First-principles data

1. clinopyroxene magnesium metagermanate in C2/c, no. 15: LDA (remark: doubtful: it includes the strain energy of another functional's geometry) formation energy -2.47 eV/atom [measured: MgGeO3 (phase not stated): formation enthalpy = -1208.3 kJ/mol (298 K)]
2. InGaSeTe in R3m, sheet, 1 layer: PET-OMAD-S+D3(BJ) (machine-learned potential) formation energy -0.23 eV/atom
3. Ga8Te3SeS4, sheet: WC formation energy -0.49 eV/atom
4. W2MoS6 in Cm, no. 8: MACE-MPA-0+D3(BJ) (machine-learned potential) formation energy -0.97 eV/atom
5. InAlGa2O6 in R3, no. 146: GGA-PBE (remark: doubtful: it includes the strain energy of another functional's geometry) formation energy -1.98 eV/atom
6. HfTiSi4 in Amm2, no. 38: PET-OMat-S (machine-learned potential) formation energy -0.55 eV/atom
7. Ga3Al2P5 in Cm, no. 8: PBE+D4 (remark: doubtful: it includes the strain energy of another functional's geometry) formation energy -0.50 eV/atom
8. Zr2Sn2S4Te3Se, isolated sheet: PET-OMat-S (machine-learned potential) formation energy -0.74 eV/atom
9. CoCuAl2 in P4/mmm, no. 123: LDA (remark: doubtful: it includes the strain energy of another functional's geometry) formation energy -0.44 eV/atom
10. Ba2ZrTiO6 in Fm-3m, no. 225: r²SCAN formation energy -3.51 eV/atom
11. Mo4S4SeTe3 in P3m1: MS2 (remark: doubtful: it includes the strain energy of another functional's geometry) formation energy -0.60 eV/atom
12. MoSSe in Cm: MACE-MPA-0+D3(BJ) (machine-learned potential) formation energy -0.84 eV/atom
13. Pt4SeS5Te2, sheet: PBE+D3(BJ) formation energy -0.28 eV/atom
14. Al4Sb3As in P-43m, no. 215: revPBE+D3(BJ) (remark: doubtful: it includes the strain energy of another functional's geometry) formation energy -0.08 eV/atom
15. ZrTa4C5 in Immm: GGA-PBE formation energy -0.73 eV/atom
16. fergusonite lutetium tantalate in C2/c, no. 15: GGA-PBE formation energy -3.29 eV/atom
17. Sc2Se2Te in I-4m2: SevenNet-0 (machine-learned potential) formation energy -1.36 eV/atom
18. Ru4GeSi in Pmn2_1, no. 31: r²SCAN formation energy -0.24 eV/atom
19. CdMgW2O8 in P2: r²SCAN (remark: doubtful: it includes the strain energy of another functional's geometry) formation energy -2.35 eV/atom
20. Si5C3Ge2 in I-4m2, no. 119: PET-OMat-S (machine-learned potential) formation energy 0.22 eV/atom
21. LuVS4 in I4_1/amd, no. 141: r²SCAN formation energy -1.37 eV/atom
22. HfZrSn2O8 in P222: LDA (remark: doubtful: it includes the strain energy of another functional's geometry) formation energy -2.86 eV/atom
23. CdHgSSe in P3m1, no. 156: GGA-PBEsol (remark: doubtful: it includes the strain energy of another functional's geometry) formation energy -0.35 eV/atom
24. Li2IrReO6 in R-3, no. 148: GGA-PBE formation energy -1.50 eV/atom